First-principles data

DFT-r2SCAN run on RuCoCu2 (110) (P4/mmm, #123), 7.1 Å thick film finished: magnetic moment per atom = 0.97 Bohr magnetons per atom
optB88-vdW run on RuNi3Si8 (Fmmm, #69), neutral v(Ni) (site 2 of 2), cell size N_atoms = 24 finished: DOS within ~0.4 eV of E_F = 0.269 states/eV per atom
SevenNet-0 (machine-learned potential) run on Nb2CuCS2 (P3m1), (11-20) surface, 5.0 Å film finished: surface energy γ = 0.91 J m⁻²
r2SCAN+SOC run on PdZn5 (010) (Cmmm, #65), 5.8 Å thick film finished: vacuum work function = 4.41 eV
DFT-PBEsol run on CeRuSn (001) (C2/m, #12), 14.4 Å thick film finished: vacuum work function = 4.16 eV
DFT-HSE06 run on MgTiTa2O8 (C2, #5), neutral Ti(Ta) (8-fold site), relative to the pure elements, supercell of 24 atoms (remark: doubtful: it includes the strain energy of another functional's geometry) finished: defect formation energy = 3.11 eV
vdW-DF run on KTlInTiCl6 (R3, #146) finished: enthalpy of formation = -1.86 eV atom⁻¹
DFT-HSE06 run on MgScPdNi (F-43m, #216), neutral Pd(Ni), relative to the pure elements, supercell of 32 atoms (remark: doubtful: it includes the strain energy of another functional's geometry) finished: defect formation energy = -1.26 eV
r2SCAN+SOC run on LuAgTe2 (P-3m1), (11-20) surface, 10.6 Å film finished: EA = 4.05 eV
DFT-PBEsol run on HfTi2Mn8Zn (P3m1) finished: elastic stiffness c33 = 363.0 GPa, elastic stiffness c44 = 69.34 GPa, Hill-averaged Poisson ratio = 0.354
DFT-HSE06 run on Ca2SnO4 (Pbam, #55), Te(Sn), 1/8 substitution finished: a = 5.744 Å, b-axis lattice constant = 9.762 Å, unit-cell parameter c = 3.277 Å, mean dopant–neighbour distance over the 6 closest atoms = 2.190 Å, lattice volume change on a per-atom basis = 0.847 %
DFT-HSE06 run on BaSr5O6 (C2/m, #12) finished: a = 6.405 Å, b-axis lattice constant = 11.10 Å, unit-cell parameter c = 6.399 Å, density = 5.201 g cm⁻³, average nearest-neighbor distance ⟨d_NN⟩ = 2.557 Å, cell angle beta (conventional cell) = 109.5 degrees
DFT-r2SCAN run on YNi4Sn6 (001) (I-42m, #121), 9.3 Å thick film finished: vacuum work function = 4.61 eV
DFT (LDA) run on BaPb2Br3I3 (P-6, #174) (remark: doubtful: it includes the strain energy of another functional's geometry) finished: BaBrI–PbBrI mixing energy (P-62m endmembers as reference) = 8.462 meV atom⁻¹
DFT-PBEsol run on Nb2SC MAX phase (P63/mmc) finished: DOS within ~0.4 eV of E_F = 0.451 states/eV per atom
HISS run on Ca4Au5In (P4/mmm), (110) surface, 7.6 Å film finished: vacuum work function = 3.18 eV